Within DFT-PBEsol, NiLa2Ge3 [Pmm2, #25] (remark: without LO-TO splitting) is found to have a highest zone-center phonon of 285 cm⁻¹.